Simulation summary

vdW-DF-cx predicts that Sr substituting for Ba in BaPtAuAs2 (Cmme) (1 in 6) has a DOS within ~0.4 eV of EF of 0.295 states/eV per atom. optPBE-vdW predicts that substitutional gold on the zinc site (Au_{Zn}) (14-fold site) in PdNiZn5 (P4/mmm) (1 out of 20) has a DOS within ~0.4 eV of EF of 0.361 states/eV per atom. GGA-PBEsol gives a neutral Si vacancy in PuSi2 (P6/mmm) (36-atom cell) (remark: not the ground state) a DOS within ~0.4 eV of EF of 2.047 states/eV per atom, a spin polarization near the Fermi level of 74.36 % and a largest local spin magnetic moment μ_spin of 4.779 μ_B. r2SCAN+SOC predicts that substitutional tellurium on the boron site (Te_{B}) (site 2 of 3) in hP12-WB2 (1 out of 32) has a DOS within ~0.4 eV of EF of 0.292 states/eV per atom. HSE06 hybrid DFT predicts that a 2D form of GeSbTe3 has a DOS within ~0.4 eV of EF of 0.412 states/eV per atom. r2SCAN meta-GGA predicts that a neutral missing niobium atom (v_{Nb}) in Ba4ScNb3O12 (Im-3m) (supercell size: 40 atoms) has a DOS within ~0.4 eV of EF of 0.169 states/eV per atom. HISS predicts that substitutional iron on the rhodium site (Fe_{Rh}) (site 4 of 5) in Ru7Rh5 (P3m1) (doped with 20% iron) (remark: doubtful: the cells may be in different spin or electronic states, so their differences needn't come from the stated change) has a DOS within ~0.4 eV of EF of 0.611 states/eV per atom, a spin polarization near the Fermi level of 1.69 % and a M_tot per cell of 4.253 μ_B. TM gives Fe3IrSi4 (R3) a DOS within ~0.4 eV of EF of 0.603 states/eV per atom, a spin polarization near the Fermi level of 24.33 % and a largest local spin magnetic moment μ_spin of 0.384 μ_B. GGA-PBEsol predicts that a neutral missing iron atom (v_{Fe}) (9-fold site) in Fe6Ga2B (P31m) (supercell size: 27 atoms) has a DOS within ~0.4 eV of EF of 0.758 states/eV per atom, a spin polarization near the Fermi level of -30.93 %, a M_tot per cell of 35 μ_B and a largest local spin magnetic moment μ_spin of 2.324 μ_B. r2SCAN meta-GGA gives rock salt ZnSe a DOS within ~0.4 eV of EF of 0.316 states/eV per atom. GGA-PBEsol gives MoAl5 (P6322) a DOS within ~0.4 eV of EF of 0.207 states/eV per atom. GGA-PBEsol gives substitutional antimony on the germanium site (Sb_{Ge}) in A15 Mo3Ge (Pm-3n) (1 out of 8) a DOS within ~0.4 eV of EF of 0.513 states/eV per atom. HSE06 hybrid DFT predicts that substitutional sulfur on the tellurium site (S_{Te}) (site 1 of 3) in Pt2Te3 (R-3m) (doped with 16.7% sulfur) has a DOS within ~0.4 eV of EF of 0.224 states/eV per atom. GGA-PBEsol predicts that substitutional zinc on the aluminum site (Zn_{Al}) (site 1 of 4) in SrLa3Al8 (P3m1) (1 out of 24) has a DOS within ~0.4 eV of EF of 0.597 states/eV per atom. GGA-PBEsol gives substitutional selenium on the phosphorus site (Se_{P}) (site 5 of 5) in Al6P5Sb (P3m1) (1 out of 15) a DOS within ~0.4 eV of EF of 0.119 states/eV per atom. mBEEF predicts that neutral silicon on the germanium site (Si_{Ge}) in Co2Ni2GeSi3 (Pm) (supercell size: 32 atoms) has a DOS within ~0.4 eV of EF of 0.298 states/eV per atom. HSE06 hybrid DFT gives ScNi2Ag (P4/mmm) a DOS within ~0.4 eV of EF of 0.321 states/eV per atom, a Voigt–Reuss–Hill shear modulus of 56.86 GPa, a Hill-averaged Young's modulus of 149.3 GPa, an elastic constant C11 of 198.7 GPa, an elastic constant C12 of 86.60 GPa and an elastic constant C13 of 109.2 GPa. GGA-PBEsol gives a neutral Au-on-Pt antisite in Ba6Pt2Au (P-31m) (27-atom cell) a DOS within ~0.4 eV of EF of 0.690 states/eV per atom. r2SCAN meta-GGA predicts that InGaAl4P2As4 (C2/m) has a DOS within ~0.4 eV of EF of 0.353 states/eV per atom and an enthalpy of mixing ΔH_mix from the Immm end members GaAl2PAs2 and InAl2PAs2 of 0.076 meV/atom. GGA-PBEsol gives N substituting for C (site 4 of 8) in Hf5Ti3C8 (Cm) (1 in 24) a DOS within ~0.4 eV of EF of 0.154 states/eV per atom. N12 gives substitutional titanium on the tantalum site (Ti_{Ta}) in HfTa2Nb3N6 (P-6m2) (1 out of 8) a DOS within ~0.4 eV of EF of 0.255 states/eV per atom. HISS predicts that ordered Zr0.5Ti0.5Te2 (P2/m) has a DOS within ~0.4 eV of EF of 0.193 states/eV per atom. optB88-vdW predicts that InHf5N4 (C2/m) has a DOS within ~0.4 eV of EF of 0.532 states/eV per atom. HSE06 hybrid DFT predicts that substitutional bromine on the oxygen site (Br_{O}) in rock salt CdO (1 out of 16) has a DOS within ~0.4 eV of EF of 0.033 states/eV per atom. mBEEF predicts that a neutral missing calcium atom (v_{Ca}) in Ca2Pd4Ga3Sb (P-4m2) (supercell size: 30 atoms) has a DOS within ~0.4 eV of EF of 0.423 states/eV per atom. r2SCAN meta-GGA predicts that Sn substituting for Mo in A15 Mo3Al (Pm-3n) (1 in 24) has a DOS within ~0.4 eV of EF of 0.488 states/eV per atom. WC predicts that substitutional silver on the molybdenum site (Ag_{Mo}) in beta-Mn-type Mo3Al2C (1 out of 12) has a DOS within ~0.4 eV of EF of 0.606 states/eV per atom. HSE06+D3(BJ) gives a neutral missing sulfur atom (v_{S}) (site 2 of 5) in NbW3S5Se3 (P3m1) (supercell size: 36 atoms) a DOS within ~0.4 eV of EF of 0.160 states/eV per atom. rev-vdW-DF2 gives PbGeSe3 (P2/m) a DOS within ~0.4 eV of EF of 0.499 states/eV per atom. r2SCAN+SOC gives A15 Nb3Pt a DOS within ~0.4 eV of EF of 1.053 states/eV per atom. HISS predicts that a neutral Ba vacancy (next to 4 Ba and 4 Ca) in Ba3Ca (Fm-3m) (32-atom cell) has a DOS within ~0.4 eV of EF of 1.309 states/eV per atom. GGA-PBEsol predicts that Ga substituting for Al (14-fold site) in FeAl2 (Fd-3m) (1 in 16) (remark: doubtful: the cells may be in different spin or electronic states, so their differences needn't come from the stated change) has a DOS within ~0.4 eV of EF of 0.609 states/eV per atom and a M_tot per cell of 0.001 μ_B.